According to r2SCAN, Li₃AgAl₄O₈ in R-3m has a conduction-band effective mass of 0.69 m₀. According to PET-OMat-S+D3(BJ) (machine-learned potential), Sc2CI2 in P-3m1 (-1.5% biaxial strain in the (0001) plane, other dimensions held) has a ΔE vs. the undeformed cell of 5.976 meV/atom and a half-trace of the in-plane stress tensor (compression negative) of -2.924 GPa. According to r2SCAN, NiVO₄ in Imma (+1.2% biaxial strain in the (001) plane) has a maximum distance from Ni to its first-shell neighbors of 2.074 Å and a strain component in the direction normal to (001) of -0.595 %. At the r2SCAN level, YRu₂Zn₃ in P6/mmm shows a density of 8.234 g/cm3, an avg. NN distance r_NN of 2.653 Å, a lattice parameter a of 5.160 Å, a unit-cell edge length c of 4.260 Å and an avg. NN distance at the Ru site (6 neighbors) of 2.599 Å. According to AM05, Ba₂Pd₄AuSb₃ in P-4m2 has a formation enthalpy of -0.73 eV atom⁻¹. According to LMBJ, SrTaSbO6 in P312 has a conduction-band effective mass of 0.91 m₀. According to r2SCAN, TiGeSe in P4/nmm (+0.5% uniaxial strain along [100]) has a ΔE vs. the undeformed cell of 0.220 meV/atom and a σ (uniaxial, tension positive) of 0.938 GPa. According to r2SCAN, Ba₃Au₂Zn₂P₄ in P-3m1 has a volume of 24.3 A^3/atom. According to r2SCAN0, Hf3Pt2S7Se3 in P3m1 has a theoretical electronic band gap of 1.67 eV. At the PBEsol level, KTiTe₂ in R3m shows a magnetic moment of 0.24 Bohr magnetons per atom. According to MACE-MPA-0 (machine-learned potential), La2GaO2 in I4/mmm (remark: without LO-TO splitting) has a highest-frequency Γ mode without LO–TO splitting of 406 cm^-1. At the r2SCAN level, Rh3AgCu2Al2 in Pmmm (+1.6% uniaxial strain along [010]) shows a maximum distance from Rh to its first-shell neighbors of 2.655 Å and a ⟨ε_⊥⟩ of -0.428 %. At the rigid-ion Morse (force field) level, Ba₂TiSnO₆ in P4/mmm (+0.75% uniaxial strain along [001]) shows a ΔE vs. the undeformed cell of 0.418 meV/atom and a σ (uniaxial, tension positive) of 1.314 GPa. At the PET-OMat-S (machine-learned potential) level, Ba₄Pd₄Li₃AuZn₄ in R3m shows a volume of 25.2 A^3/atom. At the SG4 level, InWN₃ in Pmc2₁ shows a strong optical absorption onset E_onset at 10 μm⁻¹ of 1.884 eV, a R(589 nm) of 43.24 %, a n(589 nm) of 4.640, an extinction coefficient at 589 nm of 0.942, a n(193 nm) of 2.190 and an extinction coefficient at 193 nm of 1.886. According to PET-OMat-S (machine-learned potential), Hg3GeS2Se2 in Cmmm has a volume of 22.6 A^3/atom.